DFT results

formula & case & theory & remark & result \\
\hline
Ge(100)-(2×1), with one H on each dimer atom, after adsorbing 0.8 O per nm² & reaction 1/2 O2(g) → O(surface), 1.28 nm² cell & r2SCAN+rVV10 & this method missed its lab check on metals & average reaction energy from zero to this coverage -2.50 eV \\
Si(111) with a full top-site F termination (one F per top Si atom) after adsorbing 3.5 F per nm² & reaction F(g) → F(surface), surface unit cell of 1.15 nm² & RPBE//r2SCAN+rVV10 & r2SCAN+rVV10 missed its lab check on metals; a rebuilt layer, which a real surface needn't reach & average reaction energy from zero to this coverage -4.36 eV \\
Mo(211) surface carrying 4.1 adsorbed bromine atoms per nm², with no termination before adsorption & reaction HBr(g) → Br(surface) + 1/2 H2(g), surface unit cell of 0.97 nm² & r2SCAN+rVV10 & this method missed its lab check; r2SCAN+rVV10's magnetism here may be an artefact & average reaction energy from zero to this coverage -2.82 eV \\
Ir(100) surface carrying 0.9 adsorbed oxygen atoms per nm², with no termination before adsorption & reaction O(g) → O(surface), surface unit cell of 1.18 nm² & rev-vdW-DF2//r2SCAN+rVV10 & r2SCAN+rVV10 missed its lab check & average reaction energy from zero to this coverage -5.14 eV \\
Al(100) surface carrying 9.4 adsorbed nitrogen atoms per nm², with no termination before adsorption & reaction 1/2 N2(g) → N(surface), surface unit cell of 1.27 nm² & RPBE//r2SCAN+rVV10 & r2SCAN+rVV10 missed its lab check; a rebuilt layer, which a real surface needn't reach & average reaction energy from zero to this coverage -1.46 eV; average reaction energy from 6.3 per nm² to this coverage -1.71 eV \\
initially bare tetragonal SrTiO3(001), SrO-ended, after replacing 9.9 O per nm² by S & reaction O(surface) + H2S(g) → S(surface) + H2O(g), surface unit cell of 1.21 nm² & r2SCAN+rVV10 & not checked against measurements; the slab may be too thin; this coverage is unstable against its neighbours, or a lower structure was missed & average reaction energy from zero to this coverage 0.17 eV; average reaction energy from 7.4 per nm² to this coverage 1.38 eV \\
Ru(10$\bar{1}$0) surface carrying 6.5 adsorbed chlorine atoms per nm², with no termination before adsorption & reaction 1/2 Cl2(g) → Cl(surface), surface unit cell of 0.92 nm² & r2SCAN+rVV10 & this method missed its lab check; r2SCAN+rVV10's magnetism here may be an artefact & average reaction energy from zero to this coverage -2.68 eV; average reaction energy from 4.4 per nm² to this coverage -2.35 eV \\
initially bare α-Al2O3(1-102), after replacing 1.6 O per nm² by S & reaction O(surface) + 1/2 S2(g) → S(surface) + 1/2 O2(g), surface unit cell of 1.22 nm² & r2SCAN+rVV10 & not checked against measurements & average reaction energy from zero to this coverage 2.32 eV \\
initially bare InP(110), after adsorbing 2.0 O per nm² & reaction O(g) → O(surface), 1.47 nm² cell & r2SCAN+rVV10 & this method missed its lab check on metals; a rebuilt layer, which a real surface needn't reach & average reaction energy from zero to this coverage -5.70 eV \\
initially bare diamond(100), with symmetric dimers (2×1), after adsorbing 15.8 Cl per nm² & reaction HCl(g) → Cl(surface) + 1/2 H2(g), 1.01 nm² cell & r2SCAN+rVV10 & this method missed its lab check on metals; a rebuilt layer, which a real surface needn't reach; r2SCAN+rVV10's magnetism here may be an artefact & average reaction energy from zero to this coverage -0.11 eV \\
GaN(10-10), with one NH2 on each top Ga and one H on each top N, after replacing 4.1 NH2 per nm² by Cl & reaction NH2(surface) + HCl(g) → Cl(surface) + NH3(g), 0.99 nm² cell & r2SCAN+rVV10 & not checked against measurements & average reaction energy from zero to this coverage -1.05 eV; average reaction energy from 2.0 per nm² to this coverage -0.96 eV \\
initially bare cubic TaN(100), after adsorbing 10.4 F per nm² & reaction 1/2 F2(g) → F(surface), 0.77 nm² cell & rev-vdW-DF2//r2SCAN+rVV10 & not checked against measurements; r2SCAN+rVV10's magnetism here may be an artefact; the starting surface has a lower form & average reaction energy from zero to this coverage -4.41 eV; average reaction energy from 7.8 per nm² to this coverage -4.28 eV \\
ZrN(100) + 7.2 O/nm² (adsorbed on the bare surface) & reaction H2O(g) → O(surface) + H2(g), surface unit cell of 0.84 nm² & r2SCAN+rVV10 & not checked against measurements; a rebuilt layer, which a real surface needn't reach; the slab may be too thin & average reaction energy from zero to this coverage -1.88 eV \\
Rh(100) surface carrying 0.9 adsorbed chlorine atoms per nm², with no termination before adsorption & reaction Cl(g) → Cl(surface), surface unit cell of 1.15 nm² & r2SCAN+rVV10 & this method missed its lab check; its electronic state is in doubt & average reaction energy from zero to this coverage -4.06 eV \\
AlN(10-10), with one F on each top Al and one H on each top N, after replacing 2.2 N per nm² by 3 F each & reaction N(surface) + 3 HF(g) → 3 F(surface) + NH3(g), 0.93 nm² cell & rev-vdW-DF2//r2SCAN+rVV10 & not checked against measurements; a rebuilt layer, which a real surface needn't reach & average reaction energy from zero to this coverage -2.68 eV; average reaction energy from 1.1 per nm² to this coverage -3.28 eV \\
initially bare Nb(110), after adsorbing 9.8 I per nm² & reaction I(g) → I(surface), 0.92 nm² cell & rev-vdW-DF2//r2SCAN+rVV10 & r2SCAN+rVV10 missed its lab check; a rebuilt layer, which a real surface needn't reach & average reaction energy from zero to this coverage -3.07 eV \\